DFT results

r2SCAN+rVV10 gives rhombohedral Bi3 Se4 in R3̄m (remark: elastically unstable) a ρ of 7.69 g/cm^3. r2SCAN+rVV10 gives Sr2Ni2Cu in R-3m (remark: elastically unstable) a ρ of 4.59 g/cm^3. r²SCAN predicts that monoclinic Ba2 Cu1 Ir3 O12 in C2/m has a ρ of 7.62 g/cm^3. r²SCAN predicts that monoclinic Ba4 Ga1 Ir1 in C2/c has a ρ of 5.65 g/cm^3.